MgSnO2 [#11], constrained to the CdSnO2 lattice; rev-vdW-DF2; average nearest-neighbor distance ⟨dNN⟩ 2.065 Å; avg. NN distance at the Mg site (4 neighbors) 2.035 Å
SnPbSi4Ge6 [Pm], -3% biaxial strain in the (010) plane; PET-OMat-S (machine-learned potential); energy difference ΔE with respect to the unstrained lattice 18.93 meV/atom; mean in-plane normal stress in the tension-positive convention -4.108 GPa
Zr2CAl MAX phase [#194], constrained to the Zr2CSn lattice; PBEsol; electronic density of states near the Fermi level (within about 0.2 eV) 0.337 states/eV per atom
antifluorite dimagnesium carbide; PBEsol; crystal density 2.526 g/cm^3; average nearest-neighbor distance ⟨dNN⟩ 2.348 Å; lattice constant a 5.422 Å; avg. NN distance at the Mg site (4 neighbors) 2.348 Å; vs expt.: density = 2.503 g/cm³ (cubic)
MoReS2Te2 [#187]; rev-vdW-DF2; electronic density of states near the Fermi level (within about 0.2 eV) 0.337 states/eV per atom
ordered InP0.5As0.5 [#115]; rev-vdW-DF2 (remark: without LO-TO splitting); highest Γ-point phonon frequency 283 cm-1
ordered W0.5Mo0.5PAs [#8], (100) plane strained biaxially by +1%; PBEsol; calculated energy gap 0.0 eV
Na2HCl [#166]; PET-OMat-S+D3(BJ) (machine-learned potential); compression modulus 26 GPa
SnSSe [C2/m]; r2SCAN+rVV10 (remark: doubtful); effective mass of electrons 0.52 m_0
AgPbAlAs2 [Pmmm]; PBE+D3(BJ); electronic density of states near the Fermi level (within about 0.2 eV) 0.411 states/eV per atom
LiZnC12 [#191]; MACE-MPA-0 (machine-learned potential) (remark: doubtful: it relaxed to a cell whose proportions differ from the given one's by over 8%); E_form -0.1 eV/atom
HfMoCN [#156]; MACE-MPA-0 (machine-learned potential) (remark: doubtful: it relaxed to a cell whose proportions differ from the given one's by over 8%); E_form -0.8 eV/atom